{"compound": "AgLa2LiO2Se2", "space_group": "P-4m2, tetragonal", "method": "MGGAC", "electron band mass [m₀]": 0.42}
{"compound": "CaSr2Se3", "space_group": "P-3m1, trigonal", "method": "OFR2", "electron band mass [m₀]": 0.39}